[DFT-HSE06] In5Al3As2Sb6 (space group Pm), Se substituting for As (next to 3 Al and 1 In), 1 in 4 (remark: doubtful): substitutional energy = 0.4 eV
[DFT-HSE06] Ta2NbCN2 (space group P3m1): DOS within ~0.2 eV of E_F = 0.325 states/eV per atom
[DFT-r2SCAN] ordered PbS0.5Se0.5 (space group P4/nmm), (001) facet, 12.3 Å thick film: electron affinity = 3.2 eV
[DFT-r2SCAN] Ag2TeI6, sheet: ionization energy = 6.1 eV